Relaxed structures from a DFT study of SiHI2 adsorbed on Si-terminated NiSi2(111) precovered with 1.7 PF3 per nm²

They can include metastable forms and reference structures, such as a clean host or a free molecule. Learned potentials proposed many of the starting structures, and made any amorphous part.

A slab (F6HI2Ni36P2Si73), relaxed in rev-vdW-DF2 with the first 54 atoms held:
120
Lattice="11.5344 0 0 -5.7672 9.9891 0 0 0 27.5" pbc="T T F"
Si 0 2.22 6
Si 3.845 2.22 6
Si 7.69 2.22 6
Si -1.922 5.55 6
Si 1.922 5.55 6
Si 5.767 5.55 6
Si -3.845 8.879 6
Si 0 8.879 6
Si 3.845 8.879 6
Ni 1.922 1.11 6.785
Ni 5.767 1.11 6.785
Ni 9.612 1.11 6.785
Ni 0 4.44 6.785
Ni 3.845 4.44 6.785
Ni 7.69 4.44 6.785
Ni -1.922 7.769 6.785
Ni 1.922 7.769 6.785
Ni 5.767 7.769 6.785
Si 0 0 7.57
Si 3.845 0 7.57
Si 7.69 0 7.57
Si -1.922 3.33 7.57
Si 1.922 3.33 7.57
Si 5.767 3.33 7.57
Si -3.845 6.659 7.57
Si 0 6.659 7.57
Si 3.845 6.659 7.57
Si 1.922 1.11 9.139
Si 5.767 1.11 9.139
Si 9.612 1.11 9.139
Si 0 4.44 9.139
Si 3.845 4.44 9.139
Si 7.69 4.44 9.139
Si -1.922 7.769 9.139
Si 1.922 7.769 9.139
Si 5.767 7.769 9.139
Ni 0 0 9.924
Ni 3.845 0 9.924
Ni 7.69 0 9.924
Ni -1.922 3.33 9.924
Ni 1.922 3.33 9.924
Ni 5.767 3.33 9.924
Ni -3.845 6.659 9.924
Ni 0 6.659 9.924
Ni 3.845 6.659 9.924
Si 0 2.22 10.709
Si 3.845 2.22 10.709
Si 7.69 2.22 10.709
Si -1.922 5.55 10.709
Si 1.922 5.55 10.709
Si 5.767 5.55 10.709
Si -3.845 8.879 10.709
Si 0 8.879 10.709
Si 3.845 8.879 10.709
Si -1.889 3.311 12.283
Si 1.955 3.309 12.276
Si 5.803 3.309 12.274
Si -3.81 6.638 12.274
Si 0.032 6.639 12.276
Si 3.876 6.64 12.27
Si -5.735 9.972 12.274
Si -1.889 9.971 12.283
Si 1.957 9.972 12.274
Ni 5.801 5.53 13.05
Ni -3.817 8.854 13.049
Ni 0.038 2.198 13.068
Ni 3.883 2.208 13.057
Ni 7.723 2.198 13.066
Ni -1.886 5.531 13.067
Ni 1.958 5.528 13.051
Ni 0.043 8.856 13.057
Ni 3.88 8.856 13.05
Si 9.649 1.085 13.845
Si 0.038 4.418 13.848
Si 7.725 4.419 13.843
Si 1.966 1.084 13.855
Si 5.802 1.086 13.861
Si 3.882 4.426 13.86
Si 1.966 7.742 13.86
Si 5.799 7.744 13.859
Si -1.886 7.754 13.856
Si 3.901 2.23 15.444
Si 1.946 5.5 15.436
Si 5.846 5.502 15.434
Si -3.826 8.828 15.433
Si 0.091 8.829 15.444
Si 3.897 8.878 15.434
Si 0.071 2.179 15.471
Si 7.731 2.18 15.466
Si -1.867 5.538 15.469
Ni 9.666 1.072 16.135
Ni 0.055 4.409 16.141
Ni 7.739 4.412 16.134
Ni 1.992 1.069 16.154
Ni 5.812 1.073 16.165
Ni 3.897 4.424 16.17
Ni 1.989 7.728 16.171
Ni 5.808 7.73 16.17
Ni -1.868 7.756 16.154
Si 3.899 6.627 16.828
Si -1.868 9.957 16.82
Si -1.865 3.301 16.876
Si 1.968 3.296 16.949
Si 5.825 3.302 16.943
Si -3.787 6.627 16.938
Si 0.047 6.622 16.949
Si -5.714 9.963 16.939
Si 1.981 9.96 16.942
Si 9.501 3.208 19.208
P 3.909 6.641 19.216
P -1.873 9.965 19.195
H 8.269 2.493 19.672
F 3.891 1.363 19.932
F 5.117 5.952 19.943
F 3.911 8.034 19.938
F -3.081 9.271 19.922
F -0.677 9.267 19.937
F 2.711 5.948 19.953
I -0.099 1.999 20.213
I -2.122 5.489 20.21

A slab (F6HI2Ni36P2Si73), relaxed in rev-vdW-DF2 with the first 54 atoms held:
120
Lattice="11.5344 0 0 -5.7672 9.9891 0 0 0 27.5" pbc="T T F"
Si 0 2.22 6
Si 3.845 2.22 6
Si 7.69 2.22 6
Si -1.922 5.55 6
Si 1.922 5.55 6
Si 5.767 5.55 6
Si -3.845 8.879 6
Si 0 8.879 6
Si 3.845 8.879 6
Ni 1.922 1.11 6.785
Ni 5.767 1.11 6.785
Ni 9.612 1.11 6.785
Ni 0 4.44 6.785
Ni 3.845 4.44 6.785
Ni 7.69 4.44 6.785
Ni -1.922 7.769 6.785
Ni 1.922 7.769 6.785
Ni 5.767 7.769 6.785
Si 0 0 7.57
Si 3.845 0 7.57
Si 7.69 0 7.57
Si -1.922 3.33 7.57
Si 1.922 3.33 7.57
Si 5.767 3.33 7.57
Si -3.845 6.659 7.57
Si 0 6.659 7.57
Si 3.845 6.659 7.57
Si 1.922 1.11 9.139
Si 5.767 1.11 9.139
Si 9.612 1.11 9.139
Si 0 4.44 9.139
Si 3.845 4.44 9.139
Si 7.69 4.44 9.139
Si -1.922 7.769 9.139
Si 1.922 7.769 9.139
Si 5.767 7.769 9.139
Ni 0 0 9.924
Ni 3.845 0 9.924
Ni 7.69 0 9.924
Ni -1.922 3.33 9.924
Ni 1.922 3.33 9.924
Ni 5.767 3.33 9.924
Ni -3.845 6.659 9.924
Ni 0 6.659 9.924
Ni 3.845 6.659 9.924
Si 0 2.22 10.709
Si 3.845 2.22 10.709
Si 7.69 2.22 10.709
Si -1.922 5.55 10.709
Si 1.922 5.55 10.709
Si 5.767 5.55 10.709
Si -3.845 8.879 10.709
Si 0 8.879 10.709
Si 3.845 8.879 10.709
Si -1.89 3.312 12.28
Si 1.958 3.313 12.275
Si 5.798 3.312 12.274
Si -3.812 6.64 12.275
Si 0.036 6.64 12.275
Si 3.88 6.641 12.281
Si -5.735 9.969 12.276
Si -1.891 9.97 12.267
Si 1.956 9.967 12.274
Ni 7.716 2.194 13.046
Ni 0.043 2.198 13.052
Ni 3.88 2.193 13.058
Ni -1.884 5.538 13.052
Ni 1.96 5.529 13.071
Ni 5.805 5.529 13.071
Ni -3.806 8.86 13.054
Ni 0.03 8.861 13.057
Ni 3.881 8.859 13.072
Si 3.885 4.411 13.845
Si 1.954 7.752 13.846
Si 5.811 7.751 13.846
Si 1.962 1.085 13.855
Si 5.802 1.086 13.862
Si 9.649 1.098 13.851
Si 0.034 4.416 13.853
Si 7.736 4.412 13.851
Si -1.886 7.753 13.861
Si 0.083 2.175 15.436
Si 3.896 2.191 15.444
Si 7.713 2.17 15.429
Si -1.866 5.553 15.438
Si -3.794 8.844 15.438
Si 0.055 8.847 15.443
Si 1.966 5.512 15.468
Si 5.839 5.508 15.47
Si 3.901 8.867 15.472
Ni 3.901 4.395 16.133
Ni 7.764 4.397 16.15
Ni 1.966 7.747 16.135
Ni 5.833 7.743 16.135
Ni 1.98 1.07 16.162
Ni 5.813 1.076 16.177
Ni 9.667 1.101 16.15
Ni 0.041 4.403 16.156
Ni -1.87 7.744 16.174
Si -1.868 3.298 16.832
Si 1.975 3.307 16.921
Si 5.825 3.312 16.924
Si -3.802 6.621 16.929
Si 0.063 6.627 16.926
Si 3.905 6.632 16.871
Si -5.725 9.951 16.927
Si -1.871 9.954 16.87
Si 1.986 9.958 16.926
P -1.789 3.32 19.216
Si 3.787 6.591 19.211
H 2.554 5.913 19.721
P 3.446 2.005 19.795
F -0.571 2.611 19.902
F -1.752 4.711 19.94
F 2.401 0.82 20.037
F 8.559 2.641 19.988
I 5.727 5.356 20.168
I 3.791 8.885 20.163
F 2.645 3.126 20.606
F 4.469 1.605 20.953

A slab (F6HI2Ni36P2Si73), relaxed in rev-vdW-DF2 with the first 54 atoms held:
120
Lattice="11.5344 0 0 -5.7672 9.9891 0 0 0 27.5" pbc="T T F"
Si 0 2.22 6
Si 3.845 2.22 6
Si 7.69 2.22 6
Si -1.922 5.55 6
Si 1.922 5.55 6
Si 5.767 5.55 6
Si -3.845 8.879 6
Si 0 8.879 6
Si 3.845 8.879 6
Ni 1.922 1.11 6.785
Ni 5.767 1.11 6.785
Ni 9.612 1.11 6.785
Ni 0 4.44 6.785
Ni 3.845 4.44 6.785
Ni 7.69 4.44 6.785
Ni -1.922 7.769 6.785
Ni 1.922 7.769 6.785
Ni 5.767 7.769 6.785
Si 0 0 7.57
Si 3.845 0 7.57
Si 7.69 0 7.57
Si -1.922 3.33 7.57
Si 1.922 3.33 7.57
Si 5.767 3.33 7.57
Si -3.845 6.659 7.57
Si 0 6.659 7.57
Si 3.845 6.659 7.57
Si 1.922 1.11 9.139
Si 5.767 1.11 9.139
Si 9.612 1.11 9.139
Si 0 4.44 9.139
Si 3.845 4.44 9.139
Si 7.69 4.44 9.139
Si -1.922 7.769 9.139
Si 1.922 7.769 9.139
Si 5.767 7.769 9.139
Ni 0 0 9.924
Ni 3.845 0 9.924
Ni 7.69 0 9.924
Ni -1.922 3.33 9.924
Ni 1.922 3.33 9.924
Ni 5.767 3.33 9.924
Ni -3.845 6.659 9.924
Ni 0 6.659 9.924
Ni 3.845 6.659 9.924
Si 0 2.22 10.709
Si 3.845 2.22 10.709
Si 7.69 2.22 10.709
Si -1.922 5.55 10.709
Si 1.922 5.55 10.709
Si 5.767 5.55 10.709
Si -3.845 8.879 10.709
Si 0 8.879 10.709
Si 3.845 8.879 10.709
Si -1.888 3.311 12.276
Si 1.956 3.312 12.273
Si 5.8 3.312 12.273
Si -3.812 6.639 12.276
Si 0.034 6.639 12.273
Si 3.878 6.639 12.277
Si -5.735 9.969 12.276
Si -1.891 9.969 12.265
Si 1.956 9.968 12.274
Ni 0.04 2.198 13.059
Ni 3.881 2.192 13.057
Ni 7.721 2.197 13.055
Ni -1.885 5.533 13.062
Ni 1.958 5.528 13.066
Ni 5.803 5.529 13.069
Ni -3.804 8.861 13.058
Ni 0.028 8.861 13.057
Ni 3.88 8.857 13.068
Si 9.649 1.094 13.849
Si 3.883 4.411 13.839
Si 1.953 7.75 13.835
Si 5.81 7.75 13.84
Si 1.961 1.087 13.856
Si 5.806 1.088 13.859
Si 0.035 4.415 13.858
Si 7.732 4.413 13.85
Si -1.886 7.748 13.862
Si 0.058 2.186 15.447
Si 3.901 2.188 15.437
Si 7.74 2.185 15.439
Si -1.864 5.522 15.45
Si -3.793 8.847 15.44
Si 0.048 8.845 15.438
Si 1.967 5.511 15.458
Si 5.835 5.51 15.463
Si 3.898 8.86 15.463
Ni 3.901 4.396 16.13
Ni 1.961 7.742 16.121
Ni 5.83 7.742 16.129
Ni 1.979 1.077 16.16
Ni 5.822 1.077 16.169
Ni 9.666 1.089 16.153
Ni 0.051 4.402 16.167
Ni 7.755 4.399 16.153
Ni -1.872 7.737 16.173
Si -1.871 3.297 16.879
Si 1.989 3.303 16.899
Si 5.815 3.304 16.905
Si -3.807 6.626 16.909
Si 0.062 6.633 16.911
Si 3.899 6.633 16.859
Si -5.719 9.947 16.909
Si 1.979 9.946 16.902
Si -1.867 9.96 16.865
Si 3.772 6.571 19.197
H 2.618 5.764 19.701
F 0.399 2.021 19.754
P -3.443 9.044 19.906
I 5.839 5.546 20.118
I 3.513 8.861 20.135
F 3.228 0.324 20.255
P -0.925 2.756 20.269
F -0.336 4.235 20.31
F -2.42 7.923 20.4
F -4.353 9.088 21.212
F -0.755 2.419 21.815
